Computed values

Compound  Space group  Theory  Result
AuCs2H  #63  r2SCAN+rVV10  mean atomic volume 36.0 Å³/atom
ZnN2O6  #146  r2SCAN+rVV10  nearest-neighbour bond length d(N–O) 1.25 Å; nearest-neighbour bond length d(Zn–O) 2.11 Å
GaRhZr2  #11  r²SCAN  unscreened free-carrier plasma energy ħω_p 2.94 eV; lowest principal unscreened plasma frequency 2.43 eV; lowest plasmon energy ħω_pl 15.29 eV; localized surface plasmon resonance quality factor −ε_1/ε_2 at 633 nm 0.04; solar absorptivity of the opaque material 44 %; T_vis of a 10 nm film 27 %
TaCaNa5P4  #9  r²SCAN  mean atomic volume 24.0 Å³/atom